Calculations on As on Ga's site in zinc-blende GaAs (space group F-43m) (charge +1, spin 1/2, about Td symmetry, nucleus: As with 4 Ga at 2.45 to 2.46 Å, 3.94 Å from the atom with the most spin, mean of 12 alike) with HSE06 (remark: the isotropic part lacks core polarization; in a test radical the isotropic part was over 25% off the all-electron value) yield a ⁷⁵As hyperfine principal component A1 (ordered by increasing magnitude) of 18.1 MHz, a ⁷⁵As principal hyperfine coupling constant of intermediate magnitude of 18.7 MHz and a largest-magnitude principal value of the ⁷⁵As hyperfine tensor of 27.7 MHz.